Relaxed structures from a DFT study of Si3Ge (P-4m2) with Mn on 6.25% of the Ge sites (7.5×10²⁰ cm⁻³); ordered alloy, periodic array of neutral dopants, at the undoped r2SCAN lattice

They can include metastable forms, forms that only their symmetry keeps from distorting, and reference structures, such as a clean host or a free molecule. Many lattices were held, and may come from another functional.

A doped cell (15 Ge, 1 Mn and 48 Si atoms, net moment 3 μB), relaxed in r2SCAN on the undoped crystal's lattice:
64
Lattice="0 0 -10.9852 7.7711 7.7711 5.4926 7.7711 -7.7711 -5.4926" pbc="T T T"
Si 7.767 -5.872 -14.991
Si 5.816 -3.874 -12.37
Si 9.725 -3.875 -12.371
Ge 7.771 -3.879 -10.99
Ge 7.771 -0.002 -10.983
Si 7.772 -5.821 -9.6
Si 3.871 -1.936 -9.575
Si 7.771 -1.943 -9.579
Si 11.669 -1.938 -9.574
Si 3.872 1.932 -9.574
Si 7.771 1.939 -9.579
Si 11.668 1.934 -9.574
Si 5.825 -5.819 -8.272
Si 13.588 -1.952 -8.199
Si 1.952 -1.949 -8.202
Si 5.826 -1.946 -8.238
Si 9.715 -1.947 -8.236
Si 1.953 1.944 -8.201
Si 5.827 1.942 -8.237
Si 9.714 1.943 -8.236
Si 13.586 1.946 -8.199
Si 5.836 -3.9 -6.9
Si 9.707 -3.901 -6.899
Si 1.952 -0.003 -6.873
Si 5.83 -0.002 -6.896
Si 9.713 -0.002 -6.895
Si 13.59 -0.003 -6.873
Si 5.836 3.897 -6.9
Si 9.706 3.897 -6.899
Ge 7.771 -3.944 -5.482
Ge 3.896 -0.002 -5.484
Ge 7.771 -0.002 -5.49
Ge 11.648 -0.002 -5.483
Ge 3.902 3.899 -5.492
Ge 7.771 3.941 -5.482
Ge 11.64 3.9 -5.489
Si 3.899 -1.957 -4.104
Si 7.772 -1.962 -4.089
Si 11.645 -1.956 -4.102
Si 3.9 1.953 -4.104
Si 7.772 1.959 -4.089
Si 11.645 1.952 -4.102
Si 7.767 5.871 -4.006
Si 1.95 1.952 -2.782
Si 5.827 -1.947 -2.745
Si 9.717 -1.947 -2.744
Si 5.827 1.943 -2.745
Si 9.717 1.943 -2.744
Si 1.9 -0.001 -1.485
Si 13.639 0 -1.479
Si 5.812 -0.002 -1.401
Si 9.73 -0.002 -1.4
Si 5.816 3.869 -1.383
Si 9.725 3.871 -1.386
Mn 0.003 0 0.001
Ge 3.83 -0.001 -0.009
Ge 11.71 -0.002 -0.006
Ge 3.869 3.867 0.004
Ge 7.771 3.875 -0.004
Ge 11.673 3.867 0.001
Ge 7.771 7.769 0.003
Si 7.772 5.818 1.385
Si 5.825 5.816 2.714
Si 9.721 5.815 2.711
